First-principles data

Formula; Space group; Case; Method; Result
NaIn2I3(001) surface; Immm, #71; 14.3 Å thick film; r2SCAN meta-GGA; valence band maximum below the vacuum level 5.19 eV
BaSrAg2Sb2Se6; Pm; -; DFT (PBEsol); "VRH shear modulus G 20.47 GPa; VRH Young's modulus 52.62 GPa; highest Gamma-point phonon wavenumber of the calculated cell 170.9 cm⁻¹; mixing enthalpy with respect to P21/m BaAgSbSe3 and P21/m SrAgSbSe3 3.111 meV/atom; Poisson's ratio ν_H in the Hill approximation 0.285; isotropic aggregate V_P 3.350 km s⁻¹"